Simulation summary

CaNiAl5 [P4/mmm] by r2SCAN => interband imaginary permittivity ε″ at 3 eV 20, interband imaginary permittivity ε″ at 5 eV 6.6
ScRh4In3 [I4/mmm, No. 139] by r2SCAN => interband imaginary permittivity ε″ at 3 eV 13, interband imaginary permittivity ε″ at 5 eV 10
Sr2CaRh4Sn3 [P-4m2, No. 115] by r2SCAN => interband imaginary permittivity ε″ at 3 eV 9.2, interband imaginary permittivity ε″ at 5 eV 4.2
V4Cr3Co [Pmmm, No. 47] by r2SCAN => interband imaginary permittivity ε″ at 3 eV 29, interband imaginary permittivity ε″ at 5 eV 9.8
Ba2CuGa3Sn4 [P-4m2, No. 115] by r2SCAN => interband imaginary permittivity ε″ at 3 eV 16, interband imaginary permittivity ε″ at 5 eV 5.8
SrPd9Sb2 [I41/amd, No. 141] by r2SCAN => interband imaginary permittivity ε″ at 3 eV 10, interband imaginary permittivity ε″ at 5 eV 3.8
MgIn4 [I4/m] by r2SCAN => interband imaginary permittivity ε″ at 0.5 eV 142, interband imaginary permittivity ε″ at 0.75 eV 124, interband imaginary permittivity ε″ at 1 eV 88, interband imaginary permittivity ε″ at 1.25 eV 48, interband imaginary permittivity ε″ at 1.5 eV 34, interband imaginary permittivity ε″ at 2 eV 14
Ta3V8Al [R3m, No. 160] by r2SCAN => interband imaginary permittivity ε″ at 3 eV 21, interband imaginary permittivity ε″ at 5 eV 13
ScMg3Zn8 [P3m1, No. 156] by r2SCAN => interband imaginary permittivity ε″ at 0.5 eV 109, interband imaginary permittivity ε″ at 0.75 eV 75, interband imaginary permittivity ε″ at 1 eV 60, interband imaginary permittivity ε″ at 1.25 eV 48, interband imaginary permittivity ε″ at 1.5 eV 38, interband imaginary permittivity ε″ at 2 eV 28
Mg2ZnGa [P4/mmm, No. 123] by r2SCAN => interband imaginary permittivity ε″ at 3 eV 15, interband imaginary permittivity ε″ at 5 eV 1.5
YbNi2Ge2 [I4/mmm, No. 139] by r2SCAN => interband imaginary permittivity ε″ at 3 eV 10, interband imaginary permittivity ε″ at 5 eV 7.0
rocksalt thorium monophosphide by r2SCAN => interband imaginary permittivity ε″ at 3 eV 5.7, interband imaginary permittivity ε″ at 5 eV 11